Within r2SCAN+rVV10, fluorinated ZnO(10-10) (wurtzite, rearranged, with F) + 4.5 adsorbed HF per nm² (periodic surface cell, 1.34 nm² in area) (remark: a rebuilt layer, which a real surface needn't reach; from a provisional projection) is found to have a mean F-Zn ICOHP for added fluorine bonded to 2 Zn of -1.62 eV and a mean ICOBI per F–Zn bond, added F with 2 Zn neighbours of 0.18.